DFT results

compound  symmetry  method  electron density-of-states effective mass [m_e]  electron effective density of states (Nc) at room temperature [cm⁻³]  CB1–CB2 separation within the CBM spin channel [eV]  mh* [m_e]  DOS effective mass m*_DOS (holes) [m_e]  effective density of states for holes at room temperature [cm⁻³]
Ba₂Cr₂F₁₁Tl  I4/mmm  r2SCAN+U  7.8  5.5e+20  0.03  44  22  2.6e+21